Simulation summary

1. amorphous InGaZnO4, In atom (neighbours O at 2.12, 2.15, 2.16, 2.20 and 2.28 Å; nearest metal Ga at 3.19 Å; 2.05 Å from the defect) at an O vacancy (charge +1; the missing O was bonded to 3 In; nearest metals In at 1.9 Å, In at 2.0 Å, In at 2.2 Å, Zn at 3.1 Å and In at 3.2 Å): HSE06 on r²SCAN geometries (remark: not checked against measurements; a learned potential made the glass; it may ionize in a larger cell; this method's Ga and In couplings were 30 to 70% too small in two measured radicals; the isotropic part lacks core polarization; this form is never the stable one in HSE06) isotropic hyperfine constant A_iso of ¹¹⁵In 351 MHz, ¹¹⁵In A-tensor principal value (smallest by absolute value) 335 MHz, principal hyperfine parameter Aii of ¹¹⁵In (second largest in magnitude) 337 MHz, largest-magnitude principal value of the ¹¹⁵In hyperfine tensor 382 MHz